Calculations on tetragonal O19 Y2 Zr8 (space group P$\bar{4}$m2) with r2SCAN yield an ab-plane hole mass of 6.9 m_e and a hole effective mass along [001] of 21 m_e.
Calculations on monoclinic Ga3 Mg3 Ni1 (space group C2/m) with r2SCAN yield an ε″ (interband, 3 eV) of 18 and an ε″ (interband, 5 eV) of 4.4.
With r2SCAN shifted to the HSE06 gap, we obtain for BiCuO2 (space group Immm) an index of refraction along a at a wavelength of 589 nm of 2.55, a refractive index n along [010] at λ = 589 nm of 3.04 and a refractive index along the c axis at 589 nm of 2.57.
With r2SCAN, we obtain for GaO (space group Imm2) an elastic stiffness constant C$_{11}$ of 214 GPa, an elastic stiffness constant C$_{12}$ of 24.5 GPa, an elastic stiffness constant C$_{13}$ of 67.0 GPa, an elastic stiffness constant C$_{22}$ of 113 GPa, an elastic stiffness constant C$_{23}$ of 44.1 GPa and an elastic stiffness constant C$_{33}$ of 118 GPa.
With r2SCAN, we obtain for orthorhombic Ca6 In5 Pd1 (space group Immm) an elastic stiffness constant C$_{44}$ of 35.3 GPa, an elastic stiffness constant C$_{55}$ of 6.1 GPa and an elastic stiffness constant C$_{66}$ of 37.2 GPa.
With r2SCAN+rVV10, we obtain for tetragonal Be1 In2 Se4 (space group I$\bar{4}$) an average Bader charge of Be of 1.63 e, an average Bader charge of In of 1.12 e and an average Bader charge of Se of -0.97 e.
With r2SCAN, we obtain for PdAg2Au2 (space group P-1) an average volume of palladium atoms by Bader partitioning of 16.3 Å³, an average volume of silver atoms by Bader partitioning of 15.6 Å³ and an average volume of gold atoms by Bader partitioning of 18.4 Å³.
With r2SCAN, we obtain for monoclinic N10 Sc5 Zr4 (space group C2/m) a B$_0$ of 216 GPa.
With r2SCAN+rVV10, we obtain for rhombohedral Rb1 Sb1 Sn1 (space group R3m) an average Bader charge of Rb of 0.73 e, an average Bader charge of Sn of -0.04 e and an average Bader charge of Sb of -0.69 e.
With r2SCAN, we obtain for trigonal Au2 Mg1 Sr1 Zn2 (space group P$\bar{3}$m1) a nearest-neighbour Au–Zn distance of 2.59 angstrom, a nearest-neighbour Mg–Zn distance of 2.92 angstrom and a nearest-neighbour Sr–Au distance of 3.40 angstrom.
With r2SCAN, we obtain for tetragonal Br10 Mg3 Rb4 (space group I4/mmm) an E$_g$ (r2SCAN, no SOC) of 3.90 eV.
Calculations on cubic Ca4 Mg1 Zn1 (space group F$\bar{4}$3m) with r2SCAN yield a volume per atom of 33.3 Å³ per atom.
With r2SCAN+U shifted to the HSE06 gap, we obtain for trigonal Ca1 Cl6 Tl1 U1 (space group P$\bar{3}$1c) a n(0) of 1.74, an ε$_{inf}$ of 3.04, a real part of the complex refractive index at 589 nm of 1.79, a birefringence in the long-wavelength limit of 0.022, a double refraction for 589 nm light of 0.025 and a constringence of 19.
Calculations on Y2Te4O11 (space group C2/c) with r2SCAN yield an effective mass of holes at 5° to the c-axis of 1.1 m_e, a hole mass along the b-axis of 5.7 m_e and a hole effective mass at 5° from the a* axis of 6.8 m_e.
Calculations on tetragonal Pt9 Sb2 Zn1 (space group P4/mmm) with r2SCAN yield a per-atom electron population of the occupied Sb(5p) states of 3.0 and a centre of gravity of the occupied Sb 5p states with respect to the Fermi energy of -6.17 eV.
With r2SCAN, we obtain for monoclinic Hf1 In1 O6 Sr2 (space group P2$_1$/c) a main component V$_{zz}$ of the EFG tensor at Sr of -4.16 ×10²¹ V/m², an asymmetry parameter of the electric field gradient at Sr of 0.48, a modulus of the strontium nuclear quadrupole coupling e²Qq/h of 30.7 MHz, a highest Sr NQR frequency of 5.02 MHz, a main component V$_{zz}$ of the EFG tensor at In of 1.22 ×10²¹ V/m² and an asymmetry parameter of the electric field gradient at In of 0.60.